Computed values

- monoclinic IrTeF7 (C2): r²SCAN+rVV10 density 5.63 g/cm³, energy above competing phases 115 meV/atom, cohesive energy 3.66 eV/atom